Bi₂Cd₅O₈ (bismuth cadmium oxide) (space group No. 139) by r2SCAN with spin-orbit coupling → signed inversion gap at the r2SCAN level (positive if normal, negative if inverted) -0.97 eV
SrCa3Pb2Sn2Po6Te2 (space group Fmmm) by r2SCAN with spin-orbit coupling → signed inversion gap at the r2SCAN level (positive if normal, negative if inverted) -0.55 eV
MgAuAs (space group Pnma) by r2SCAN with spin-orbit coupling → signed inversion gap at the r2SCAN level (positive if normal, negative if inverted) -0.47 eV
Os₂HfSi (osmium hafnium silicide) (space group No. 225) by r2SCAN with spin-orbit coupling → signed inversion gap at the r2SCAN level (positive if normal, negative if inverted) 0.75 eV
InSbTe (space group R-3m) by r2SCAN with spin-orbit coupling → signed inversion gap at the r2SCAN level (positive if normal, negative if inverted) -0.50 eV
MgIn₂As₂ (magnesium indium arsenide) (space group No. 166) by r2SCAN with spin-orbit coupling → signed inversion gap at the r2SCAN level (positive if normal, negative if inverted) 0.45 eV
wurtzite mercury selenide by r2SCAN with spin-orbit coupling → signed inversion gap at the r2SCAN level (positive if normal, negative if inverted) -0.70 eV
PoTeSe (space group P-3m1) by r2SCAN with spin-orbit coupling → signed inversion gap at the r2SCAN level (positive if normal, negative if inverted) -0.33 eV
NaCdInBi₂ intermetallic (space group No. 10) by r2SCAN with spin-orbit coupling → signed inversion gap at the r2SCAN level (positive if normal, negative if inverted) -0.88 eV
SrSn2Sb2 (space group R-3m) by r2SCAN with spin-orbit coupling → signed inversion gap at the r2SCAN level (positive if normal, negative if inverted) -0.14 eV
GaSnTe (gallium tin telluride) (space group No. 166) by r2SCAN with spin-orbit coupling → signed inversion gap at the r2SCAN level (positive if normal, negative if inverted) -0.53 eV
SrPb₂SnTeSe₃ (space group No. 47) by r2SCAN with spin-orbit coupling → signed inversion gap at the r2SCAN level (positive if normal, negative if inverted) -0.56 eV
Pb₂PoS (space group No. 166) by r2SCAN with spin-orbit coupling → signed inversion gap at the r2SCAN level (positive if normal, negative if inverted) -0.50 eV
Tl₂Sb₄S (space group No. 166) by r2SCAN with spin-orbit coupling → signed inversion gap at the r2SCAN level (positive if normal, negative if inverted) -1.12 eV
BaIn2BiSb (space group P-3m1) by r2SCAN with spin-orbit coupling → signed inversion gap at the r2SCAN level (positive if normal, negative if inverted) -0.71 eV
Zn₄Sn₅Bi₆Te (zinc tin bismuth telluride) (space group No. 216) by r2SCAN with spin-orbit coupling → signed inversion gap at the r2SCAN level (positive if normal, negative if inverted) -0.38 eV